Simulation summary

Calculations on an atomically thin sheet of VTaCSe2 with DFT-LDA yield a density of states within about 0.4 eV of the Fermi level of 0.294 states/eV per atom.
With HSE, we obtain for the (10-11) face of Mg6Pt2Ag in #164 (14.4 Å film) a work function of 3.69 eV.
With BEEF-vdW, we obtain for strontium substituting for barium (SrBa) in Ba3Nb4O12 in #229 (1 in 6) (remark: doubtful) a density of states within about 0.4 eV of the Fermi level of 0.184 states/eV per atom.
With HSE, we obtain for arsenic substituting for phosphorus (AsP) in YNiP2 in #119 (1 in 18) a density of states within about 0.4 eV of the Fermi level of 0.253 states/eV per atom.